Computed values

In-Zn-O in the amorphous phase (In:Zn at. ratio 1:3), O atom (bonded to 2 In and 2 Zn; 2.94 Å from the defect) at an O vacancy (charge 0; the missing O was bonded to 1 In and 3 Zn; nearest metals Zn at 1.7 Å, Zn at 1.8 Å, In at 2.0 Å, Zn at 2.4 Å and In at 3.3 Å)
functional: LAK on r2SCAN geometries
remark: such values missed their lab check; a learned potential made the glass
¹⁷O quadrupolar coupling constant C_Q: 1.41 MHz

aminated monoclinic HfO2(001), with 3.8 bridging NH2 and 3.8 bridging OH per nm², band of the antisymmetric Hf-O stretch of OH bonded to two Hf (mixed with the skeletal bend at Hf bonded to N and six O; 4 modes per cell), in-plane cell area of 1.1 nm²
functional: rev-vdW-DF2
⟨d⟩ of the stretching bonds: 2.150 Å

clean (10-10) face of ZnO in the wurtzite structure, etch step HCl(g) → Cl (on 1 Zn) + H (on 1 O) (HCl splitting its H-Cl bond, starting over Zn and O), simulation cell of 1.34 nm²
functional: rev-vdW-DF2//r2SCAN+rVV10
remark: not checked against measurements
E_rxn (product minus isolated reactants): -1.85 eV
energy of the same dissociation (from the separated reactants to its lowest product found, which may be bonded otherwise than in the equation): -1.98 eV

glassy InGaZnO4, O atom (bonded to 1 In and 2 Ga; 2.99 Å from the defect) at an O vacancy holding one H (charge -1; as H on metal; the missing O was bonded to 2 Ga and 1 Zn; nearest metals Ga at 1.9 Å, Zn at 2.5 Å, Ga at 2.9 Å, Ga at 3.1 Å and In at 3.6 Å)
functional: HSE06 on r2SCAN geometries
remark: such values missed their lab check; a learned potential made the glass; metals trap two of the electrons, and in HSE06 such forms are almost never as stable as charge +1; includes a lasting rearrangement of the glass
¹⁷O quadrupolar coupling constant C_Q: 3.91 MHz

gas-phase reaction cyclo[C(CCH)CHCHCHCHCH] → cyclo[C(CCH)CHCCCHCH] + H2
functional: rev-vdW-DF2//PBE0-D3(BJ)
remark: not checked against measurements
reaction enthalpy ΔrH at T = 298 K: 369.4 kJ mol⁻¹

single vanadium adatom on suspended monolayer MoTe2 (1H polytype) without defects
functional: rev-vdW-DF2 on r2SCAN+rVV10 geometries
remark: not checked against measurements; assumes that the spin changes freely
barrier to cross the sheet from its most stable binding site: 3.38 eV

Si(100) (2×1) reconstructed surface with every dimer atom capped by one H, reaction B2H6 → B2H5* + H* (opening one of the surface's Si-Si bonds), supercell area 1.18 nm², p_gas = 10 Pa
functional: transition-state theory on ωB97M-V//r2SCAN+rVV10
remark: r2SCAN+rVV10 missed its lab check on sticking probabilities; a lower path may exist; with estimated vibrations
log10 of net reaction events per site per second at 150 °C, disregarding competing reactions: -34.8
log10 of net reaction events per site per second at 250 °C, disregarding competing reactions: -27.7
log10 of net reaction events per site per second at 350 °C, disregarding competing reactions: -22.8
log10 of net reaction events per site per second at 450 °C, disregarding competing reactions: -19.3

amorphous In-Ga-Zn oxide (In:Ga:Zn = 1:3:6), Zn atom (neighbours O at 1.91, 1.94, 1.96 and 2.02 Å; nearest metal Zn at 2.91 Å; 3.95 Å from the defect) at interstitial H (charge 0; as H on metal; nearest metals Zn at 1.7 Å, Zn at 1.7 Å, Zn at 2.6 Å, Zn at 3.3 Å and Ga at 3.4 Å)
functional: HSE06 on r2SCAN geometries
remark: a learned potential made the glass; the structure isn't a minimum in HSE06; the isotropic part lacks core polarization; this form is never the stable one in HSE06
⁶⁷Zn isotropic hf coupling: -20.5 MHz
⁶⁷Zn hyperfine principal value (smallest in magnitude): -16.9 MHz
⁶⁷Zn HFC tensor principal value of intermediate magnitude: -20.5 MHz
largest-magnitude principal value of the ⁶⁷Zn hyperfine tensor: -24.0 MHz